{"compound": "hydroxylated α-cristobalite SiO2(101) (single silanols, 4.9 OH/nm²)", "system": "surface O atom (bonded to Si, and to Al of the adsorbate; 0.3 Å below the adsorbate-free surface's top heavy atom) beside the adsorbed product of the step O-AlMe(OiPr)* + H → O-Al(OiPr)(CH2)* + H2 (earlier: AlMe2(OiPr) monomer binds at O-H and loses Me as CH4), adsorbed at a surface density of 0.61 × 10¹⁴ per cm²", "method": "r²SCAN ΔSCF on r²SCAN+rVV10 geometries", "remark": "its lab check passed, but had no case like this; the product may have lower forms", "O 1s BE (vs. E_vac of the adsorbate-free surface, one-point calibration to experiment) [eV]": 536.78, "O 1s CLS relative to the substrate component [eV]": -1.19, "initial-state part of BE(O 1s) − BE(substrate O 1s) [eV]": -1.10, "relaxation contribution to the O 1s chemical shift with respect to the substrate peak [eV]": -0.09}
{"compound": "diamond cubic Si", "system": "defect pair of a boron substitutional and a tellurium substitutional, charge +1, atom: Si with 3 Si at 2.35 Å and 1 Te at 2.63 Å, 2.6 Å from the defect", "method": "r²SCAN ΔSCF", "remark": "such values missed their lab check; one k-point can split like atoms by about 0.3 eV; the frozen core may make Si's shifts 10 to 20% too large", "Si 2p core-electron binding energy shift (ΔCEBE) relative to the pristine lattice [eV]": 0.98, "initial-state Si 2p binding-energy shift with respect to the pristine crystal [eV]": 1.03, "screening contribution to the Si 2p binding-energy shift with respect to the pristine crystal [eV]": -0.05}